{"compound": "cuprite (cuprous oxide)", "system": "at 10 GPa", "method": "PBEsol", "lowest optical phonon frequency at Γ (imaginary shown as negative) [1/cm]": 53.52, "signed birefringence (n_ε − n_ω)": 0.000}
{"compound": "TiPt2Al", "space_group": "P4mm, #99", "method": "r2SCAN", "lowest optical phonon frequency at Γ (imaginary shown as negative) [1/cm]": 81.13}